formula  symmetry  theory  elastic shear modulus [GPa]  modulus of elasticity in tension [GPa]  Poisson's ratio  ρ$_{calc}$ [g/cc]  B [GPa]  Ranganathan–Ostoja-Starzewski anisotropy index
C7H12N6  P-1  r²SCAN+rVV10  11.1  28.2  0.27  1.52  17.5  4.3
orthorhombic Ca$_{2}$PtP  Amm2  DFT-r2SCAN  30.2  78.2  0.30  5.54  61.9  0.93
monoclinic BiSnF$_{7}$  P2$_{1}$/c  DFT-r2SCAN  26.6  66.0  0.24  5.48  40.3  2.6
monoclinic Y$_{4}$Ga$_{2}$Ge$_{5}$  P2/m  DFT-r2SCAN  58.4  142  0.21  6.10  82.9  0.05
PtIrTe4  P2/m  r²SCAN+rVV10  36.1  90.5  0.25  10.1  53.6  1.3
monoclinic SrPdP$_{6}$  C2/m  DFT-r2SCAN  25.6  65.0  0.27  3.64  34.8  3.2
tetragonal SrAgTeF  P4/nmm  DFT-r2SCAN  23.1  60.4  0.30  6.24  50.8  0.46
tetragonal BaNdMn$_{2}$O$_{5}$  P4/mmm  r²SCAN+U  74.1  187  0.26  6.41  127  0.49